Computed values

Compound, Space group, Case, Method, Remark, Bulk modulus [GPa]
LiO₂Br, P4₂/ncm, same cell size and shape as LiO₂Cl, SevenNet-l3i5+D3(BJ) (machine-learned potential), -, 46
WPt4Ag3, I4/mmm, -, HSE06 hybrid DFT, -, 179
TiV4Nb, F-43m, -, DFT (PBEsol), -, 179
IrGe, P21/c, -, DFT (PBEsol), -, 197
LiGeBiSe3, P3m1, -, DFT (PBEsol), -, 45
Zn₆NiMn, Fm-3m, -, MACE-MPA-0 (machine-learned potential), not the ground state, 100
AgNi₄La, F-43m, -, DFT (PBEsol), -, 141
Pt2Rh3Al5, P4/mmm, -, MACE-MPA-0 (machine-learned potential), -, 189
GaCoRuNb, F-43m, same cell size and shape as NbRuCoAl, r2SCAN meta-GGA, -, 218
CrPt2, Immm, -, SevenNet-0 (machine-learned potential), not the ground state; doubtful: it relaxed to a cell whose proportions differ from the given one's by over 8%, 230
SnCaN₂, Pmmn, -, PET-OMat-S (machine-learned potential), -, 90
Li2AlGaSSe3, P1, -, MACE-MPA-0 (machine-learned potential), -, 35